Computed values

| Compound | Symmetry | System | Theory | Remark | Result |
|---|---|---|---|---|---|
| Al2 Cu1 | I4/mcm | Ni randomly substituted for Cu, concentration 74% on the copper sublattice, 24.8 per 100 sites overall | r2SCAN on PBEsol geometries | - | approximate Cu share of the projected DOS at the Fermi level 10 %; approximate Al share of the projected DOS at the Fermi level 35 %; approximate Ni share of the projected DOS at the Fermi level 56 % |
| clean Pt(111) | - | Co atom (in C11H10Co2O5; bonded to 4 C, and to 2 Pt of the surface) of the adsorbed product of the step CCTBA → CO* + C11H10Co2O5* (CCTBA dissociates at its Co-C bond), adsorbed at an areal density of 0.94/nm² | PBEsol ΔSCF on r2SCAN+rVV10 geometries | not checked against measurements; the program warned about the relaxation's electronic state; the product may have lower forms; less sure for a transition metal in a compound | core-level Co 2p3/2 binding-energy shift (relative to Co bonded to 5 C and Co in gaseous CCTBA, after adding the adsorbate-free surface's work function) -2.10 eV |
| beta-Si3N4 | P63/m | Mg_Si–Si_N pair, N site surrounded by 3 Si atoms averaging 1.73 Å away, m_tot(q = +2) = 1 μB, m_tot(q = +1) = 0 μB, q = +2 not in its ground-state configuration | DD-r2SCAN | such barriers missed their lab check, and real ones can be far lower | E_b,p (classical, CC diagram, q = +1 before capture) 0.27 eV; Marcus barrier for hole capture in charge state +1 0.17 eV |
| monoclinic HfO2 | P21/c | Nb on Hf's site next to Sc on Hf's site, charge +1, spin 1/2, about C1 symmetry, nucleus: O with 2 Hf at 2.04 Å and 1 Sc at 2.13 Å, 2.71 Å from the atom with the most spin | DD-PBE0 on HSE06 geometries | - | isotropic hyperfine interaction with the oxygen-17 nucleus -6.97 MHz; ¹⁷O dipolar hyperfine coupling T (A∥ = a_iso + 2T) -8.91 MHz; ¹⁷O quadrupole coupling constant 1.02 MHz; spin-up minus spin-down electron count in the atom's Voronoi cell 0.051 electrons |
| a-Al2O3/a-InGa3Zn2O8 stack | - | interstitial O (charge -2; 2.8 Å into the amorphous Al2O3 from the interface; nearest its centre are O at 0.0 Å, Al at 1.8 Å and Al at 1.9 Å) in a stack | PBEsol on HSE06 geometries | atoms' shifts narrowly missed their lab check; one small model of the interface; includes a wider rearrangement of the stack | defect-induced initial-state O 1s CLS of a single atom at 2.6 Å from the centre of the defect -1.09 eV; defect-induced initial-state O 1s CLS of a single atom at 2.7 Å from the centre of the defect -0.79 eV; defect-induced initial-state Al 2p CLS of a single atom at 2.9 Å from the centre of the defect -0.58 eV; defect-induced initial-state In 3d CLS of a single atom at 3.0 Å from the centre of the defect -0.48 eV; defect-induced initial-state O 1s CLS of a single atom at 3.0 Å from the centre of the defect -0.38 eV; defect-induced initial-state Al 2p CLS of a single atom at 3.4 Å from the centre of the defect -0.97 eV |
| HfZrO4 | Pc | W on Hf's site next to a vacancy of O, polar orthorhombic phase, Hf and Zr in alternate (001) planes, charge +1, spin 1/2, on the O site with 2 Hf and 2 Zr at a mean 2.19 Å, about C1 symmetry, nucleus: Zr with 6 O at 2.06 to 2.23 Å, 3.41 Å from the atom with the most spin | DD-PBE0 on HSE06 geometries | hardly checked against measurements for such a metal; the isotropic part is numerically unsure by about 3 MHz; the isotropic part lacks core polarization | ⁹¹Zr Fermi contact term A_iso 12.3 MHz |
| amorphous In-Zn oxide (In:Zn = 1:2) | - | O atom (bonded to 2 In and 3 Zn; 3.96 Å from the defect) at an O vacancy (charge 0; the missing O was bonded to 2 In and 1 Zn; nearest metals Zn at 1.6 Å, In at 1.7 Å, In at 1.8 Å, In at 3.3 Å and Zn at 3.6 Å) | HSE06 on r2SCAN geometries | such values missed their lab check; a learned potential made the glass | C_Q (e²qQ/h) of ¹⁷O 2.10 MHz |
| SiMe3Cl adsorbed on fluorinated monoclinic ZrO2(001), with 7.5 bridging F per nm² | - | adsorbed as the whole molecule, 0.93 per square nanometre | RPBE-D3//r2SCAN+rVV10 | not checked against measurements; at best metastable, as a reacted form is lower in r2SCAN+rVV10 | adsorption energy E_ads (negative = exothermic) -0.63 eV |
| a-InGaZnO (In:Ga:Zn = 4:1:1) | - | In atom (bonded to 5 O; 3.50 Å from the defect) at interstitial H (charge -1; as H on metal; nearest metals In at 1.9 Å, In at 2.0 Å, In at 2.7 Å, In at 2.9 Å and In at 3.5 Å) | r²SCAN | not checked against measurements; a learned potential made the glass; usually not the lowest form at this charge; without the cell's charged background, about 0.2 eV higher per unit of positive charge; with the core hole its sign may differ | initial-state contribution to the In 1s binding energy shift from the average over In atoms in the defect-free film 0.04 eV; defect-induced initial-state shift in the In 1s binding energy of the same atom -0.02 eV |
| Langmuir–Hinshelwood step Co(tmeda)(CH3)Cl* + H* → Co(tmeda)Cl* + CH4* on Co(0001) | - | tmeda: tetramethylethylenediamine | optB88-vdW//rev-vdW-DF2 | this method puts whole depositions too far uphill; a pose with a barely broken bond is lower | reaction energy at infinite separation of the adsorbed species -0.56 eV |
| 2H-MoTe2 | - | Pt_i | DD-RSH-CAM | - | minimum Pt–Te interatomic distance in charge state 0 2.51 Å |
| amorphous Ga2O3 | - | Ga atom (with a share of the trapped electrons; neighbours O at 1.92, 2.03, 2.10 and 2.14 Å; nearest metal Ga at 2.52 Å; 2.58 Å from the defect) at an O vacancy holding one H (charge -1; as H on metal; the missing O was bonded to 3 Ga; nearest metals Ga at 2.0 Å, Ga at 2.0 Å, Ga at 2.6 Å, Ga at 2.7 Å and Ga at 3.0 Å) | r²SCAN | a learned potential made the glass; metals trap two of the electrons | excess s-electron population in the atomic sphere over that of the same atom in the absence of the defect 0.10 |
| gas-phase protolysis SiH(N(CH3)2)3 + CH3OH → SiH(N(CH3)2)2(OCH3) + HN(CH3)2 | - | - | transition-state theory with Eckart tunneling on ωB97M-V//ωB97X-D3(BJ) | this method missed its lab check on rates | log10(k_∞/k_coll) at 100 °C -14.5; log10(k_∞/k_coll) at 200 °C -12.7; log10(k_∞/k_coll) at 300 °C -11.5; log10(k_∞/k_coll) at 400 °C -10.6 |
| a-InGaZnO (In:Ga:Zn = 1:2:1) | - | Ga atom (bonded to 4 O; 3.38 Å from the defect) at interstitial H (charge +1; as a hydroxyl; nearest metals Zn at 2.4 Å, Ga at 2.4 Å, In at 2.6 Å, In at 2.6 Å and In at 2.7 Å) | HSE06 on r2SCAN geometries | such values missed their lab check; a learned potential made the glass | quadrupole interaction constant C_Q of the ⁷¹Ga nucleus 17.5 MHz |
| clean Si(111)-2×2 with adatoms | - | reaction Ga(C2H5)3(g) → Ga(C2H5)2* + C2H5* (dissociative adsorption; Ga(C2H5)2 goes to the Si rest atom and C2H5 to the Si adatom) at an adatom and the nearest rest atom (bare Si and bare Si), 1.54 nm² cell | r2SCAN+rVV10 | not checked against measurements | adsorption energy before reaction, E(adsorbed) − E(separated) -1.38 eV; product energy referenced to the separated reactants -2.79 eV |
| HCOOH adsorbed on Ir(100) | - | - | r2SCAN+rVV10//rev-vdW-DF2 | the same calculation in rev-vdW-DF2 missed its lab check on binding energies | harmonic Gibbs free energy of adsorption at 10 Pa and 200 °C 0.14 eV; harmonic Gibbs free energy of adsorption at 10 Pa and 300 °C 0.39 eV; harmonic Gibbs free energy of adsorption at 10 Pa and 400 °C 0.63 eV |